* Au3GeSb in P-1, (010) surface, 6.2 Å film: vdW-DF2 DOS within ~0.2 eV of E_F 0.424 states/eV per atom
* YZn2Al2 intermetallic in I4/mmm, gallium at the aluminum position (Ga_Al), 1 in 10: r2SCAN DOS within ~0.4 eV of E_F 0.255 states/eV per atom
* magnesium copper indium selenide (Mg2CuInSe4) in Cm, neutral selenium vacancy (V_Se) (next to 1 In and 3 Mg), 32-atom cell, from the pure elements: SevenNet-0 (machine-learned potential) formation energy E_f 3.40 eV
* Ca2GeS4 in P21, neutral calcium vacancy (V_Ca) (site 1 of 2), 28-atom cell, from the pure elements: PBEsol+D3 (remark: doubtful: it includes the strain energy of another functional's geometry) formation energy E_f 6.20 eV
* tin oxide (SnO2) in Fd-3m: r2SCAN density 5.597 g cm⁻³, average distance from each atom to its closest neighbor 2.100 angstrom, unit-cell parameter a 8.944 angstrom, average nearest-neighbor distance around O (CN = 3) 2.100 angstrom; vs measured: SnO2 (cassiterite, P42/mnm): density 6.9 g/cm³ (specific gravity)
* Fe2Co3Pd intermetallic in P3m1, nickel at the cobalt position (Ni_Co) (site 3 of 3), 8.33% Ni: MS-B86bl DOS within ~0.4 eV of E_F 0.844 states/eV per atom, degree of spin polarisation around E_F -62.04 %, net μ_spin per cell 42.59 μB, largest single-site spin moment (m_max) 2.776 μB
* Cu3Sn in P63/mmc, Pd substituting for Cu, 1 in 18: PBEsol (remark: doubtful) energy of substitution -0.74 eV
* Y4ON in F222: LDA DOS within ~0.4 eV of E_F 0.779 states/eV per atom
* vanadium molybdenum silicide (V2MoSi) in Ama2, neutral molybdenum vacancy (Vac_Mo), 32-atom cell: SCAN+rVV10 DOS within ~0.4 eV of E_F 0.722 states/eV per atom
* (110) SrSiAs2 surface in I-42d, 12.6 Å film: LDA (remark: doubtful: it includes the strain energy of another functional's geometry) specific surface energy 0.67 J m-2
* TiNbCSn in P-6m2, gallium at the tin position (Ga_Sn) (next to 6 Nb and 6 Sn), 1 in 8: r2SCAN DOS within ~0.4 eV of E_F 0.481 states/eV per atom
* Mg5Ag5Zn2 in C2/m, neutral Mg vacancy (site 2 of 3), 36-atom cell, from the pure elements: HSE06 (remark: doubtful: it includes the strain energy of another functional's geometry) formation energy E_f 0.95 eV